{"formula": "ScMn3Rh3P4", "sg": "#187", "xc": "PBEsol", "lattice constant a [Å]": 6.732, "lattice parameter c [Å]": 3.525, "theoretical density [g/cm3]": 7.709, "mean NN distance [Å]": 2.362, "average distance between Sc and its 12 nearest neighbours [Å]": 2.883}
{"formula": "Au5Cu4", "case": "(001) film, about 7 Å thick, with Zn for the outermost Au", "xc": "LDA", "remark": "doubtful", "density of states N(E) averaged over approximately EF ± 0.2 eV [states/eV per atom]": 0.389}
{"formula": "VNi7", "sg": "#187", "case": "neutral vanadium-on-Ni antisite (site 1 of 3), 24-atom supercell", "xc": "r2SCAN", "mean outward displacement of first-shell atoms from the defect site [Å]": 0.002, "maximum change in position of a host atom [Å]": 0.011}
{"formula": "ZrAgAl", "sg": "P-6m2", "xc": "PBEsol", "Debye temperature from elastic constants [K]": 375.9}
{"formula": "Na3Sr3AsSb2", "sg": "#189", "xc": "PET-MAD-S 1.6 (machine-learned potential)", "elastic constant C44 [GPa]": 26.74, "highest Gamma-point phonon wavenumber of the calculated cell [cm^-1]": 201.4, "VRH Poisson's ratio": 0.198, "longitudinal sound velocity vl (polycrystalline) [km/s]": 3.995, "transverse sound velocity vt of the polycrystalline aggregate [km/s]": 2.452, "Debye temperature from elastic constants [K]": 258.4}
{"formula": "6R-tantalum(IV) selenide", "sg": "#160", "case": "S incorporated on the Se sublattice (site 2 of 4), 1 out of 16", "xc": "rVV10", "energy of substitution [eV]": -0.7}
{"formula": "La2PdPtGa4Al8", "sg": "#139", "xc": "r²SCAN+rVV10", "remark": "doubtful: it includes the strain energy of another functional's geometry", "ΔH_mix relative to LaPdGa2Al4 (P4/mmm) and LaPtGa2Al4 (P4/mmm) [meV atom⁻¹]": 1.565}
{"formula": "ordered In0.5Al1.5NP (11-20)", "sg": "#156", "case": "thickness t = 3.5 Å", "xc": "HSEsol", "E_vac − E_CBM [eV]": 3.6}